At the r2SCAN meta-GGA level, the point defect Al_i in ferroelectric orthorhombic HfO2 shows a shortest Al–O separation, defect charge -2 of 1.84 Å and a shortest Al–O separation, defect charge -3 of 1.84 Å.